crystal, case, theory, remark, "E_seg,min (bulk interstitial reference in NiSi2, negative = bound) [eV]"
interstitial O at the Σ5 (310)[001] symmetric tilt grain boundary in fluorite NiSi2, one impurity atom per 0.92 nm², PBEsol, not checked against measurements, -1.59